{"formula": "amorphous Al2O3 with 7.2 OH per nm², carrying the product of Ru(dmbd)(CO)3 → Ru(dmbd)(CO)2* + CO", "case": "reaction Ru(dmbd)(CO)2* + H2 → Ru(dmbd)(CO)2(H2) (which leaves the surface), 1.11 nm² cell, gas at 10 Pa", "xc": "transition-state theory on r2SCAN+rVV10", "remark": "not checked against measurements; one patch of a glass that a learned potential made; the slab has a lower form", "log10 of the rate constant of desorption of the gaseous product in s⁻¹ (250 °C)": 11.4, "log10 of the reaction probability per collision (250 °C)": -7.8}
{"formula": "amorphous TiO2 with 4.1 OH per nm²", "case": "reaction O-H* + MoCp2H2 → O-MoH(C5H5)2* + H2 (MoCp2H2 = bis(cyclopentadienyl)dihydridomolybdenum), 1.46 nm² cell, gas at 10 Pa", "xc": "transition-state theory on HSE06-D3(BJ)//r2SCAN+rVV10", "remark": "not checked against measurements; one patch of a glass that a learned potential made", "log10 of the rate constant of desorption of the gaseous product in s⁻¹ (250 °C)": 12.4}
{"formula": "hydroxylated monoclinic ZrO2(-111), with 4.5 bridging OH per nm²", "case": "reaction C6H6N* + H* → aniline at a full inhibitor layer of aniline (bound by aniline + OH* → C6H6N* + H2O; 2.3 per nm²), 1.33 nm² cell", "xc": "transition-state theory on r2SCAN+rVV10", "remark": "this method missed its lab check on layers' densities and losses", "log10 of the rate constant of desorption of the gaseous product in s⁻¹ (250 °C)": 2.5}
{"formula": "methyl-terminated amorphous SiO2 (model SiOCH, 2.8 Si-CH3 nm⁻² and 1.4 OH nm⁻²) with MoF6 chemisorbed via O-H* + MoF6 → O-MoF5* + HF", "case": "reaction MoF5* + H2 → MoHF4* + HF, 1.45 nm² cell, gas at 10 Pa", "xc": "transition-state theory on r2SCAN+rVV10", "remark": "not checked against measurements; one patch of a glass that a learned potential made; the slab may have a lower form", "log10 of the rate constant of desorption of the gaseous product in s⁻¹ (250 °C)": 10.9, "log10 of the reaction probability per collision (250 °C)": -17.8}
{"formula": "β-Si3N4(0001) with 6.0 OH and 6.0 NH per nm², carrying the product of O-H* + MoO2Br2 → O-MoO2Br* + HBr", "case": "reaction MoO2Br* + H2 → MoHO2* + HBr, 1.50 nm² cell, gas at 10 Pa", "xc": "transition-state theory on r2SCAN+rVV10", "remark": "not checked against measurements; the reference surface relaxed to a lower form; the slab has a lower form", "log10 of the rate constant of desorption of the gaseous product in s⁻¹ (250 °C)": 12.0, "log10 of the reaction probability per collision (250 °C)": -15.9}
{"formula": "Cu2O(100) model of the Cu native oxide, with 5.6 bridging OH sites per nm²", "case": "reaction [C2H5O]* + HfCl4 → Cl* + [C2H5O]HfCl3 at a full inhibitor layer of ethanol (bound by EtOH + OH* → C2H5O* + H2O; 5.6 per nm²), 1.43 nm² cell, gas at 10 Pa", "xc": "transition-state theory on optB88-vdW//r2SCAN+rVV10", "remark": "not checked against measurements; other bonds change too; the separated products may be too high; with estimated vibrations", "log10 of the rate constant of desorption of the gaseous product in s⁻¹ (250 °C)": 12.2}
{"formula": "Si(110), with one H on each top Si atom", "case": "reaction Si-H* + SiHCl3 → Si-Cl* + SiH2Cl2, 1.25 nm² cell, gas at 10 Pa", "xc": "transition-state theory on HSE06-D3(BJ)//r2SCAN+rVV10", "remark": "not checked against measurements", "log10 of the rate constant of desorption of the gaseous product in s⁻¹ (250 °C)": 12.8}
{"formula": "bare Ru(0001) slab", "case": "reaction C6H6N* + H2 → aniline + H* at a full inhibitor layer of aniline (bound by aniline → C6H6N* + ½ H2; 1.9 per nm²), 1.57 nm² cell, gas at 10 Pa", "xc": "transition-state theory on r2SCAN+rVV10", "remark": "this method missed its lab check on layers' densities and losses", "log10 of the rate constant of desorption of the gaseous product in s⁻¹ (250 °C)": -8.0, "log10 of the reaction probability per collision (250 °C)": -15.5}
{"formula": "amorphous Ta2O5 with 4.7 OH per nm²", "case": "reaction C4H9S* + H2O → BuSH + OH* at a full inhibitor layer of butanethiol (bound by BuSH + OH* → C4H9S* + H2O; 3.1 per nm²), 1.27 nm² cell, gas at 10 Pa", "xc": "transition-state theory on r2SCAN+rVV10", "remark": "this method missed its lab check on layers' densities and losses; one patch of a glass that a learned potential made; the slab has a lower form", "log10 of the rate constant of desorption of the gaseous product in s⁻¹ (250 °C)": 11.4, "log10 of the reaction probability per collision (250 °C)": -0.6}
{"formula": "amorphous HfO2 with 6.7×10¹⁴ OH/cm²", "case": "reaction C4H12NOSi* + H* → C4H13NOSi at a full inhibitor layer of bis(dimethylamino)dimethylsilane (bound by SiMe2(NMe2)2 + H* → SiC4H12N* + C2H7N; 1.7 per nm²), 1.19 nm² cell", "xc": "transition-state theory on r2SCAN+rVV10", "remark": "this method missed its lab check on layers' densities and losses; one patch of a glass that a learned potential made", "log10 of the rate constant of desorption of the gaseous product in s⁻¹ (250 °C)": 5.0}
{"formula": "amorphous WO3 slab with a surface OH density of 4.1 per nm², modeling the native oxide on tungsten", "case": "reaction C4H9S* → C4H8 + S* + H* at a full inhibitor layer of butanethiol (bound by BuSH + OH* → C4H9S* + H2O; 4.1 per nm²), 1.46 nm² cell", "xc": "transition-state theory on r2SCAN+rVV10", "remark": "this method missed its lab check on layers' densities and losses; one patch of a glass that a learned potential made", "log10 of the rate constant of desorption of the gaseous product in s⁻¹ (250 °C)": 12.8}
{"formula": "pristine TiN(100)", "case": "reaction C6H6N* + H2O → aniline + OH* at a full inhibitor layer of aniline (bound by aniline → C6H6N* + ½ H2; 4.5 per nm²), 1.78 nm² cell, gas at 10 Pa", "xc": "transition-state theory on r2SCAN+rVV10", "remark": "this method missed its lab check on layers' densities and losses", "log10 of the rate constant of desorption of the gaseous product in s⁻¹ (250 °C)": 3.0, "log10 of the reaction probability per collision (250 °C)": -0.8}